DFT results

crystal & symmetry & functional & electron mobility at 300 K (mean over directions) [cm²/(V s)] & electron mobility at 300 K (in the basal plane) [cm²/(V s)] & electron mobility at 300 K (along c) [cm²/(V s)] & hole mobility at 300 K (mean over directions) [cm²/(V s)] & hole mobility at 300 K (in the basal plane) [cm²/(V s)] & hole mobility at 300 K (along c) [cm²/(V s)] \\
\hline
rhombohedral HfCaN$_{2}$ & R$\bar{3}$m, no. 166 & PBEsol on HSE06 bands + spin-orbit coupling & 327.9 & 332.6 & 318.7 & 188.8 & 227.1 & 112.2 \\
trigonal AlInSc$_{2}$N$_{4}$ & P3m1, no. 156 & PBEsol on HSE06 bands + spin-orbit coupling & 435.5 & 538.8 & 229.0 & 20.86 & 31.29 & 0.004 \\